Crystal  Symmetry  Theory  Result  experimental value
Pb2Fe2O5  #99  r²SCAN+U  density 7.83 g/cm³; energy above competing phases 103 meV/atom  Pb2Fe2O5 (tetragonal): density = 8180 kg/m³
Rb2LiScF6  #225  PBE  density 3.68 g/cm³; energy above competing phases 3 meV/atom; cohesive energy 4.74 eV/atom  -
Li5Al3Mo2O10  #12  r²SCAN+U  density 4.32 g/cm³; energy above competing phases 43 meV/atom  -
K2V2O5  Cc  r²SCAN+U  density 3.03 g/cm³; energy above competing phases 83 meV/atom  -
NbNiP  Pnma  PBE  density 7.73 g/cm³; energy above competing phases -38 meV/atom; cohesive energy 5.95 eV/atom; states at Fermi level 0.25 per eV per atom  -
YbTaO  #129  PBE  density 13.20 g/cm³; energy above competing phases 68 meV/atom; cohesive energy 6.14 eV/atom; states at Fermi level 0.68 per eV per atom  -
SrNb3O6  #182  r2SCAN  density 5.37 g/cm³; energy above competing phases 34 meV/atom; cohesive energy 6.66 eV/atom; states at Fermi level 0.29 per eV per atom  -
NaPbCl3  #62  r²SCAN+rVV10  density 4.62 g/cm³; cohesive energy 3.34 eV/atom  -
Na4SrSeI4  #139  r2SCAN  density 3.87 g/cm³; energy above competing phases 28 meV/atom; cohesive energy 3.00 eV/atom  -
Ni(NH3)2Cl2  #44  r²SCAN+rVV10  density 2.52 g/cm³; cohesive energy 3.48 eV/atom  -
CsRhSb  #129  PBE  density 5.12 g/cm³; energy above competing phases 10 meV/atom; cohesive energy 3.45 eV/atom; states at Fermi level 0.69 per eV per atom  -
Sr7Co2O10  #71  r2SCAN  density 5.14 g/cm³; energy above competing phases 38 meV/atom; cohesive energy 5.19 eV/atom  -
CaEu2WO6  #148  r²SCAN+rVV10  density 7.65 g/cm³; energy above competing phases 22 meV/atom; cohesive energy 6.34 eV/atom  -
MgSb2O6  #162  r²SCAN+U  density 5.75 g/cm³; energy above competing phases 72 meV/atom  MgSb2O6 (byströmite, P42/mnm): density = 5.99 g/cm³ (calculated from X-ray cell)
TlAuSe2  #127  HSEsol  density 8.73 g/cm³; energy above competing phases 2 meV/atom  -
CeRu2B2  #70  r2SCAN  density 8.25 g/cm³; energy above competing phases -26 meV/atom; cohesive energy 6.39 eV/atom; states at Fermi level 0.97 per eV per atom  -
La4OsI5  #12  r²SCAN+rVV10  density 5.97 g/cm³; energy above competing phases 0 meV/atom; cohesive energy 4.64 eV/atom; states at Fermi level 0.54 per eV per atom  -
marcasite-type MnSb2  #58  r2SCAN  density 6.79 g/cm³; energy above competing phases 48 meV/atom; cohesive energy 2.88 eV/atom; states at Fermi level 0.36 per eV per atom  -
GdBiI6  #148  r²SCAN+rVV10  density 5.65 g/cm³; energy above competing phases 60 meV/atom; cohesive energy 2.94 eV/atom  -
AgFeF3  #63  r²SCAN+U  density 5.75 g/cm³; energy above competing phases 125 meV/atom  -
CsMnPO4  #148  r²SCAN+U  density 4.08 g/cm³; energy above competing phases 33 meV/atom  -
PbBiO2Br  #63  r²SCAN+rVV10  density 8.62 g/cm³; cohesive energy 3.95 eV/atom  -
TlBF4  #216  PBE  density 4.40 g/cm³; energy above competing phases 23 meV/atom; cohesive energy 4.77 eV/atom  -
Ta3GeC  #63  r2SCAN  density 14.35 g/cm³; energy above competing phases -3 meV/atom; cohesive energy 7.64 eV/atom; states at Fermi level 0.36 per eV per atom  -